monoclinic HfO2 (P21/c), Re on Hf's site, net spin 3 μB at charge 0 and 2 μB at charge -1; DD-r²SCAN + one-dimensional multiphonon theory with HSE06 coupling (remark: such values missed their lab check badly, and real capture can be far faster); direct MPE electron capture cross section at 300 K (initial charge 0): 5.4e-16 cm²
wurtzite GaN, gallium antisite on the nitrogen site, total spin moment of 3 μB in the +1 charge state and 2 μB in the 0 charge state; HISS + one-dimensional multiphonon theory with HSE06 coupling (remark: from an extrapolated curve; other routes probably dominate; such values missed their lab check badly, and real capture can be far faster); direct MPE electron capture cross section at 300 K (initial charge +1): 2.5e-19 cm²
diamond cubic Si (#227), cobalt substitutional, total spin moment of 1 μB in the 0 charge state and 2 μB in the -1 charge state; r²SCAN + one-dimensional multiphonon theory with HSE06 coupling (remark: may be a broken-symmetry spin state; the carrier changes its orbital on the way; from an extrapolated curve; other routes probably dominate; such values missed their lab check badly, and real capture can be far faster); direct MPE electron capture cross section at 300 K (initial charge 0): 6.1e-17 cm²
ZnGaInO4 (#10), rhodium substitutional on gallium, ordered cation arrangement, net magnetization 1 μB (q = +1), 2 μB (q = 0); HSE06 + one-dimensional multiphonon theory (remark: such values missed their lab check badly, and real capture can be far faster); direct MPE electron capture cross section at 300 K (initial charge +1): 1.1e-14 cm²; direct MPE electron capture cross section at 150 K (initial charge +1): 2e-14 cm²; direct MPE electron capture cross section at 450 K (initial charge +1): 8e-15 cm²; direct multiphonon electron capture coefficient at 300 K for the defect in charge state +1: 2.7e-07 cm³/s; thermal activation energy of σ_n near 300 K, electron capture at q = +1: -0.02 eV
4H-SiC (#186), molybdenum interstitial, total spin moment of 3 μB in the +3 charge state and 2 μB in the +2 charge state; r²SCAN + one-dimensional multiphonon theory with HSE06 coupling (remark: the spin is unsure; the repulsion is overstated; such values missed their lab check badly, and real capture can be far faster); direct MPE hole capture cross section at 300 K (initial charge +2): 2.2e-21 cm²
beta-Si3N4, niobium substitutional on silicon, total spin moment of 1 μB in the 0 charge state and 2 μB in the -1 charge state; HISS + one-dimensional multiphonon theory with HSE06 coupling (remark: from an extrapolated curve; other routes probably dominate; such values missed their lab check badly, and real capture can be far faster); direct MPE electron capture cross section at 300 K (initial charge 0): 3.9e-23 cm²
alpha-quartz SiO2 (P3221), C on Si's site, net spin 1 μB at charge +1 and 0 μB at charge 0; DD-r²SCAN + one-dimensional multiphonon theory with HSE06 coupling (remark: one vibration describes it poorly; the carrier changes its orbital on the way; from an extrapolated curve; near or past the s-wave limit, so it only shows fast capture; such values missed their lab check badly, and real capture can be far faster); direct MPE hole capture cross section at 300 K (initial charge 0): 2.5e-14 cm²